Calculated properties

r²SCAN-L gives the Pb_Al defect in cubic Laves phase Al2La (1 in every 32 substituted) a DOS within ~0.4 eV of E_F of 0.547 states/eV per atom.
r²SCAN+SOC predicts that WTaGeSi3 [P4mm] has a DOS within ~0.4 eV of E_F of 0.220 states/eV per atom.
r2SCAN predicts that the (11-20) surface of NaScS2 [R-3m] (3.7 Å film) has a valence band maximum below the vacuum level of 6.1 eV.
LDA predicts that the neutral Ag_Sn defect in SnIn2Ag5 [Pmmm] (32-atom cell, μ_i = μ_i(pure element)) (remark: doubtful: it includes the strain energy of another functional's geometry) has an energy of formation of -0.1 eV.